DFT results

## Co5 Mn1 (space group #65)
r2SCAN meta-GGA results
resistivity times mean free path along worst axis: 10.6 ×10⁻¹⁶ Ω m²
spin polarisation of current: 57 %

## C3 Sb1 Ti4 (space group #194)
r2SCAN meta-GGA results
electrons per atom (filled shells, Ti 3d): 2.8
band centre from the Fermi level (filled shells, Ti 3d): -3.16 eV
electrons per atom (filled shells, C 2p): 3.4
band centre from the Fermi level (filled shells, C 2p): -3.57 eV
electrons per atom (filled shells, Sb 5s): 1.6
band centre from the Fermi level (filled shells, Sb 5s): -10.45 eV

## Nb1 Pd1 Zn1 (space group #63)
r2SCAN meta-GGA results
shear modulus: 62.6 GPa
Young's modulus: 166 GPa
Poisson ratio: 0.33
density: 9.56 g/cm³
hydrostatic bulk modulus: 163 GPa
universal anisotropy index: 1.2

## Ag4 F2 S1 (space group #10)
r2SCAN meta-GGA results
electrons per atom (filled shells, Ag 4d): 9.8
band centre from the Fermi level (filled shells, Ag 4d): -3.69 eV
electrons per atom (filled shells, S 3p): 4.8
band centre from the Fermi level (filled shells, S 3p): -3.65 eV
electrons per atom (filled shells, F 2p): 5.7
band centre from the Fermi level (filled shells, F 2p): -4.74 eV